[HSE06] MgAl2Se4 [Fd-3m]: enthalpy of formation = -1.10 eV per atom